Simulation summary

crystal	case	theory	N-C distance [Å]
gaseous NMe	name: methylnitrogen	ωB97X-D3(BJ)	1.412